We ran RPBE on a single Bi adatom at a close-packed step of W(110) and found that its energy at the step's foot relative to the terrace is -0.233 eV.

We ran RPBE on one adsorbed manganese atom at a step with a triangular microfacet (B type) on the (0001) surface of osmium and found that its energy at the step's foot relative to the terrace is -0.416 eV.

When a single In atom adsorbed at a close-packed step of Au(100) is calculated with r²SCAN+rVV10, the energy at the step's foot relative to the terrace is -0.123 eV.

We ran PBEsol on the isolated Ag adatom on Hf(0001) at an A step (square microfacet) and found that its energy at the step's foot relative to the terrace is -0.386 eV.